Simulation summary

- Ta2VC3 (I4/mmm), neutral vanadium-site vacancy (v_V), 30-atom cell: DFT-r2SCAN density of states within about 0.4 eV of the Fermi level 0.270 states/eV per atom
- ordered Mg0.5Cd0.5Cl2, two-dimensional (2D) nanosheet: HSE03 calculated widest gap near the Fermi level 5.651 eV, calculated gap between filled and empty levels 5.651 eV
- scheelite-type lead molybdate: DFT-PBE hole mass (harmonic mean over directions) 1.432 m_e
- InGaPSb (R3m): optB88-vdW density of states within about 0.2 eV of the Fermi level 0.140 states/eV per atom
- InGaZnO4 (IGZO) (R3m), Zn-site Al (AlZn), 1 in 4: DFT-PBEsol calculated widest gap near the Fermi level 1.261 eV, calculated gap between filled and empty levels 0.000 eV; vs lab value: undoped InGaZnO4 (R-3m): band gap = 3.5 eV (single crystal)
- Sc2S2Se (I-4m2), (100) slab, 7.6 Å film: DFT-PBEsol surface energy 0.48 J/m2
- ZrMoTe8 (P422): PET-OMAD-S (machine-learned potential) elastic constant C44 5.27 GPa
- Co4NiSi10 (C2/m): DFT (LDA) density of states within about 0.4 eV of the Fermi level 0.287 states/eV per atom
- ScY2AlO6 (P-6m2), (11-20) slab, 3.5 Å film: DFT-PBE electron affinity 2.36 eV
- ordered ZrSnS3.5Se0.5 (P3m1): DFT-PBE (remark: doubtful) mean electronic relative permittivity 9.501, long-wavelength refractive index (mean over directions) 3.082
- ordered ZnSe0.25Te0.75 (Amm2), neutral Te-on-Se antisite (TeSe), 32-atom cell, from the pure elements: PW91 (remark: doubtful: it includes the strain energy of another functional's geometry) defect formation energy 0.67 eV
- Re18SeN5 (P2), middle pair: PET-MAD-S 1.6 (machine-learned potential) interaction energy of the pair (negative for attraction) -0.532 eV
- Cs4Au7Sn2 (R-3m), Sn-site In (InSn), 1 in 4: MACE-MPA-0 (machine-learned potential) substitution energy 0.28 eV
- Sc2InCu3O6 (C2/m): DFT-HSE06 (remark: doubtful: it includes the strain energy of another functional's geometry) energy of mixing from ScCuO2 and InCuO2 in the R-3m structure 18.02 meV/atom
- quartz-type germanium dioxide: TPSS calculated band gap 3.63 eV; vs lab value: band gap = 6.6 eV (hexagonal, quartz type)
- PdNi3 (Pmmn), (100) surface, 6.2 Å film: DFT-PBEsol surface energy 1.98 J/m2